Simulation summary

compound  space group  functional  p-type Fermi-level pinning energy relative to the G₀W₀ valence band maximum [eV]  n-type Fermi-level limit below the G₀W₀ conduction band edge [eV]
gamma-In2Se3  P61  r2SCAN for the defects, against the other code's G0W0 band edges  1.17  -0.59
schafarzikite-type MgSb2O4  -  r2SCAN for the defects, against the other code's G0W0 band edges  1.68  0.13
La2Sn2O7 pyrochlore  -  r2SCAN for the defects, against the other code's G0W0 band edges  1.45  0.16
orthorhombic ZrSnO4  Cmmm  r2SCAN for the defects, against the other code's G0W0 band edges  1.23  -0.43